First-principles data

Task: estimate the binary-encounter-Bethe (BEB) theory on G0W0 levels//ωB97X-D3(BJ) result for gaseous SbHCl2 (name: dichlorohydridoantimony) (remark: not checked against measurements).
Answer: electron-impact total ionization cross section (TICS) at 100 eV 11.1 Å², electron-impact total ionization cross section (TICS) at 200 eV 8.28 Å², electron-impact total ionization cross section (TICS) at 500 eV 4.62 Å² and electron-impact total ionization cross section (TICS) at 1000 eV 2.74 Å²

Q: What does HSE06 on r2SCAN geometries give for a Zn atom (bonded to 4 O; 2.04 Å from the defect) at an O vacancy (charge 0; the missing O was bonded to 4 Zn; nearest metals Zn at 1.6 Å, Zn at 1.7 Å, Zn at 1.8 Å, Zn at 2.0 Å and Zn at 3.4 Å) in amorphous In-Zn oxide (In:Zn = 1:5) (remark: such values missed their lab check; a learned potential made the glass)?
A: The C_Q(⁶⁷Zn) is 19.7 MHz.

Task: estimate the HSE06 hybrid DFT result for substitutional germanium on the gallium site adjacent to fluorine at an interstitial site in gallium nitride (charge +1, spin 1/2, about C1 symmetry, nucleus: Ga with 4 N at 1.95 to 1.97 Å, 2.65 Å from the atom with the most spin) (remark: this charge is never the stable one; the isotropic part lacks core polarization).
Answer: isotropic hf interaction constant a of ⁶⁹Ga -34.1 MHz and axial hyperfine coupling constant b of ⁶⁹Ga (with A∥ = a + 2b) 0.88 MHz

Task: estimate the HSE06 on r2SCAN geometries result for a Ga atom (bonded to 4 O; to 5 O without the defect; 3.51 Å from the defect) at interstitial H (charge -1; as H on metal; nearest metals Zn at 1.6 Å, Ga at 1.7 Å, Ga at 3.2 Å, Ga at 3.5 Å and Zn at 3.6 Å) in a-In–Ga–Zn–O with cation ratio In:Ga:Zn = 2:3:1 (remark: such values missed their lab check; a learned potential made the glass; usually not the lowest form at this charge).
Answer: ⁷¹Ga QCC (C_Q) -31.7 MHz

Task: estimate the ωB97M-V/SMD//B3LYP-D4 with no outer waters result for the aqueous conversion of [Ce(C10H12N2O8)(OH)]²⁻ (roughly pentagonal bipyramidal, doublet, ligand bound by 2 amine N and 4 carboxyl O) to [Ce(C10H12N2O8)(OH)(H2O)]²⁻ (dodecahedral, doublet, ligand bound by 2 amine N and 4 carboxyl O) (balanced by liquid water; ligand, in any protonation state: ethylenediaminetetraacetate) (remark: not checked against measurements).
Answer: standard Gibbs free energy change at 25 °C 10.1 kJ mol⁻¹

Q: What does HSE06 hybrid DFT give for substitutional fluorine on the oxygen site adjacent to substitutional yttrium on the zirconium site in HZO (Pc) (atomically ordered alloy, global-minimum geometry for each charge state q) (remark: not checked against measurements)?
A: The ΔE_form at ε_vol = -1.5% (hydrostatic), q = -2, EF at VBM is 216 meV, the ΔE_form at ε_vol = +1.5% (hydrostatic), q = -2, EF at VBM is -198 meV, the strain-induced shift in formation energy under -2% in-plane biaxial strain on (001), q = -2, EF = E_VBM is 154 meV, the strain-induced shift in formation energy under +2% in-plane biaxial strain on (001), q = -2, EF = E_VBM is -150 meV, the strain-induced shift in formation energy for charge state q = -2 with EF at the valence band maximum, uniaxial stress along [100], ε = -1% is -14 meV and the strain-induced shift in formation energy for charge state q = -2 with EF at the valence band maximum, uniaxial stress along [100], ε = +1% is 15 meV.

Q: What does DLPNO-CCSD(T)/CBS//B3LYP-D4 plus ωB97M-V/SMD solvation give for Si–Si bond scission in SiH(OH)2-SiH3 (Si cluster model) by aqueous F⁻ in the presence of NH4⁺ (3 more waters included explicitly, 1 mol dm⁻³ etchant with its components already associated, proceeds associatively, not by the lowest path found) (remark: this method missed its lab check)?
A: The Gibbs free energy barrier at 25 °C (largest rise from the reactants or any preceding minimum) is 57.3 kJ mol⁻¹.

Q: What does r2SCAN meta-GGA give for a Ga atom (bonded to 4 O; 3.68 Å from the defect) at an O vacancy (charge +2; the missing O was bonded to 2 Ga and 1 Zn; nearest metals Ga at 1.9 Å, Ga at 2.1 Å, Zn at 2.5 Å, Ga at 3.4 Å and Ga at 3.5 Å) in gallium zinc oxide (amorphous, 2 Ga per 1 Zn) (remark: not checked against measurements; a learned potential made the glass; without the cell's charged background, about 0.2 eV higher per unit of positive charge; with the core hole its sign may differ)?
A: The initial-state chemical shift of the Ga 1s binding energy from its mean in the defect-free film is 0.38 eV and the Ga 1s binding energy shift in the initial-state approximation, relative to the same atom without the defect is 0.63 eV.